Calculated properties

tetragonal GeLa2Ni4P3 in P-4m2
functional: DFT (r2SCAN)
plasma frequency along the a axis: 4.2 eV
c-axis plasma frequency: 2.7 eV

Y3Pd20P6 in Fm-3m
functional: DFT (r2SCAN)
plasma energy ħω_p: 2.9 eV
Fermi-surface rms of the electron group velocity: 0.33 ×10⁶ m/s
DOS at E_F summed over both spin channels: 0.46 per eV per atom
electron-phonon coupling strength: 0.52
transport electron-phonon coupling constant: 0.53
phonon energy ħω where cumulative λ_tr(ω) reaches λ_tr/2: 11 meV

tetragonal AlNi2Zn in P4/mmm
functional: DFT (r2SCAN)
plasma energy ħω_p: 6.3 eV
Fermi-surface rms of the electron group velocity: 0.61 ×10⁶ m/s
ω_log: 15 meV
root-mean-square phonon energy ħω_2 weighted by electron–phonon coupling: 20 meV
product λ⟨ω²⟩ of electron-phonon coupling strength and mean-square phonon energy: 110 meV²
phonon energy at 50% of the integrated e-ph coupling strength λ: 17 meV

Ti4NiZn in P4/mmm
functional: DFT (r2SCAN)
plasma frequency along the a axis: 3.7 eV
c-axis plasma frequency: 2.5 eV

rhombohedral Ga2TeY2 in R-3m
functional: PBEsol + spin-orbit coupling
plasma frequency along the a axis: 2.6 eV
c-axis plasma frequency: 2.9 eV

hexagonal BrLa5Sb3 in P63/mcm
functional: DFT (r2SCAN)
plasma frequency along the a axis: 1.7 eV
c-axis plasma frequency: 3.2 eV

cubic IrRhTa6 in Pm-3
functional: DFT (r2SCAN)
plasma energy ħω_p: 3.8 eV
Fermi-surface rms of the electron group velocity: 0.53 ×10⁶ m/s
DOS at E_F summed over both spin channels: 0.33 per eV per atom
electron-phonon coupling strength: 0.24
transport electron-phonon coupling constant: 0.25
phonon energy ħω where cumulative λ_tr(ω) reaches λ_tr/2: 16 meV

orthorhombic TaW3 in Immm
functional: DFT (r2SCAN)
plasma energy ħω_p: 6.6 eV
Fermi-surface rms of the electron group velocity: 0.91 ×10⁶ m/s
DOS at E_F summed over both spin channels: 0.33 per eV per atom
electron-phonon coupling strength: 0.16
transport electron-phonon coupling constant: 0.17
phonon energy ħω where cumulative λ_tr(ω) reaches λ_tr/2: 20 meV